First-principles data

When a substitutional Se impurity at the O site in m-hafnium dioxide (on the O site with 4 Hf neighbours at a mean 2.20 Å, net spin 0 μB at charge +6 and 1 μB at charge +5, in a metastable form at charge +6) is calculated with HISS (remark: it has rearranged away from the named sites; one charge is never the lowest (negative U); an unsure charge correction), the total mass-weighted distortion ΔQ (+6/+5) is 9.24 amu^½ Å and the largest atomic displacement between the +6 and +5 charge states is 0.71 angstrom.

We ran HISS on a Mn substitutional in silicon (net spin 2 μB at charge +1 and 3 μB at charge 0) (remark: may be a broken-symmetry spin state) and found that its total mass-weighted distortion ΔQ (+1/0) is 1.39 amu^½ Å and its largest atomic displacement between the +1 and 0 charge states is 0.09 angstrom.

When a substitutional Se impurity at the N site in β-silicon nitride (on the N site with 3 Si neighbours at a mean 1.73 Å, net spin 0 μB at charge +1 and 1 μB at charge 0, in a metastable form at charge +1) is calculated with DFT-r2SCAN (remark: one charge is never the lowest (negative U)), the total mass-weighted distortion ΔQ (+1/0) is 5.10 amu^½ Å and the largest atomic displacement between the +1 and 0 charge states is 0.81 angstrom.